Formula, Symmetry, System, Theory, Remark, Result
ordered Mg0.5Zn0.5S0.5Se0.5, I212121, -, PBE+D3(BJ), doubtful: the cell isn't fully relaxed, formation energy -1.02 eV per atom
PbCdSSe, P63mc, "(10-10) surface plane, 3.6 Å thick film", DFT (PBE), -, surface energy 0.22 J/m²
hafnium arsenide (Hf3As2), C2/m, -, DFT (PBEsol), -, calculated band gap 0.00 eV
iron nickel sulfide (FeNi3S4), -, two-dimensional structure, DFT-LDA, -, density of states within about 0.4 eV of the Fermi level 0.976 states/eV per atom; spin polarisation near the Fermi level 15.64 %; largest spin moment on one atom 1.316 μB